compound  space group  system  functional  remark  formation energy E<sub>f</sub> [eV]
ordered Si<sub>1.5</sub>Ge<sub>0.5</sub>C  C222  neutral vacancy on the Si sublattice (next to 3 C and 1 Ge), 24-atom cell, chemical potentials of the pure elements  DFT (PBEsol)  doubtful: a label or description may not fit the structure that was computed  1.00
As2O3  -  neutral O vacancy (site 2 of 3) in a sheet, 20-atom cell, O-rich  BLYP  doubtful: it includes the strain energy of another functional's geometry  2.67
ScZrP<sub>2</sub>  R-3m  neutral vacancy on the Zr sublattice, 52-atom cell, chemical potentials of the pure elements  HSE06 hybrid DFT  doubtful: it includes the strain energy of another functional's geometry  4.08
CaMo6Te6  P-6  neutral Te vacancy (site 1 of 2), 26-atom cell, from the pure elements  PET-OMat-S (machine-learned potential)  -  2.40
HfPtGa<sub>6</sub>  R-3m  neutral vacancy on the Pt sublattice, 32-atom cell, chemical potentials of the pure elements  HSE06 hybrid DFT  doubtful: it includes the strain energy of another functional's geometry  2.47
Au<sub>3</sub>Ag<sub>5</sub>In<sub>4</sub>  P3m1  neutral vacancy on the In sublattice (site 3 of 4), 48-atom cell, chemical potentials of the pure elements  HSE06 hybrid DFT  doubtful: it includes the strain energy of another functional's geometry  0.19
ordered Hf<sub>0.2</sub>Zr<sub>0.8</sub>Se<sub>2</sub>  C2/m  neutral Se self-interstitial, 30-atom cell, chemical potentials of the pure elements  HSE06+D3(BJ)  -  1.76
BeNi2Si  P4/mmm  neutral Ni-on-Si antisite, 32-atom cell, from the pure elements  r2SCAN+rVV10  -  0.30
Mg<sub>3</sub>ScZn<sub>8</sub>  P3m1  neutral vacancy on the Zn sublattice (site 3 of 4), 36-atom cell, chemical potentials of the pure elements  r2SCAN meta-GGA  doubtful  1.05
ordered HfTa<sub>0.5</sub>Nb<sub>0.5</sub>C<sub>2</sub>  I4/mmm  neutral vacancy on the Hf sublattice, 32-atom cell, chemical potentials of the pure elements  rVV10  doubtful: it includes the strain energy of another functional's geometry  6.08
In2Al5As4Sb3  Cm  neutral As-on-Al antisite (site 4 of 5), 42-atom cell, from the pure elements  HSE06 hybrid DFT  doubtful: it includes the strain energy of another functional's geometry  2.17
Sc6InS4  P21/m  neutral In-on-S antisite (site 2 of 2), 44-atom cell, from the pure elements  MACE-MPA-0 (machine-learned potential)  -  4.19
Ba3Au4  R-3  neutral Ba vacancy, 28-atom cell, Au-rich  r2SCAN meta-GGA  -  0.09
KTcO<sub>3</sub>  P2<sub>1</sub>/m  neutral vacancy on the O sublattice (4-fold site), 30-atom cell, chemical potentials of the pure elements  r2SCAN meta-GGA  -  3.17
Fe<sub>3</sub>Co<sub>4</sub>NiB<sub>4</sub>  Cmm2  neutral Ni-on-Co antisite (next to 4 B, 3 Co, 5 Fe and 3 Ni), 36-atom cell, chemical potentials of the pure elements  r2SCAN meta-GGA  -  0.07
K<sub>2</sub>ThSnSe<sub>4</sub>  P2/m  neutral H interstitial defect, 32-atom cell, chemical potentials of the pure elements  SevenNet-0 (machine-learned potential)  -  0.94
Pt3S2Se2Te2  C2/m  neutral Se-on-Te antisite, 27-atom cell, from the pure elements  optB88-vdW  doubtful: it includes the strain energy of another functional's geometry  -0.35
PdZn<sub>3</sub>  C2/m  neutral vacancy on the Pd sublattice, supercell size: 32 atoms, chemical potential limit: Pd-rich  DFT (PBEsol)  -  1.84
double perovskite CaHe<sub>2</sub>ZrF<sub>6</sub>  -  neutral vacancy on the He sublattice, 40-atom cell, chemical potentials of the pure elements  SevenNet-l3i5 (machine-learned potential)  -  -0.35
Sr<sub>2</sub>RhZn  R3m  neutral vacancy on the Sr sublattice (site 2 of 2), 28-atom cell, chemical potentials of the pure elements  r2SCAN+SOC  -  2.19
CrRu<sub>5</sub>Si<sub>4</sub>  P4/mmm  neutral vacancy on the Ru sublattice (site 3 of 3), 40-atom cell, chemical potentials of the pure elements  DFT (PBEsol)  not the ground state; doubtful: the cells may differ in a second way, such as a distortion that only some of them made, so their differences needn't come from the stated change  2.12
ordered WS<sub>0.5</sub>SeTe<sub>0.5</sub>  P3m1  neutral Se-on-W antisite (next to 3 S and 3 Se), 24-atom cell, chemical potentials of the pure elements  optB88-vdW  doubtful: it includes the strain energy of another functional's geometry  5.25
Tl<sub>3</sub>SCl  C2/m  neutral vacancy on the Tl sublattice (next to 3 Cl and 1 S), 30-atom cell, chemical potentials of the pure elements  r2SCAN+rVV10  -  0.97
HfZr<sub>2</sub>SnSe<sub>8</sub>  P-3m1  neutral vacancy on the Hf sublattice, 48-atom cell, chemical potentials of the pure elements  rVV10  doubtful: the cell, or its vacuum, may be too small for this result  6.00